formula, symmetry, case, method, remark, energy of substitution [eV]
hexagonal LaAgSb, P63/mmc, "Si atom occupying a Sb lattice site (Si_Sb), 1/12 substitution", hybrid DFT (HSE06), doubtful: it includes the strain energy of another functional's geometry, 1.2